[r²SCAN+U] Cs2 Fe1 O4 in C2/m, #12: density = 4.29 g/cm3, energy relative to competing phases = 75 meV/atom
[r²SCAN+rVV10] Br1 Cl1 in P-1, #2: density = 3.31 g/cm3, energy relative to competing phases = 81 meV/atom, cohesive energy Ec = 1.45 eV per atom
[r²SCAN+U+rVV10] Br6 Mn1 Tc1 in R-3, #148: density = 5.00 g/cm3, energy relative to competing phases = 48 meV/atom
[r²SCAN+rVV10] I6 Li1 Rh1 Ru1 in P312, #149, non-spin-polarized: density = 6.03 g/cm3, cohesive energy Ec = 2.96 eV per atom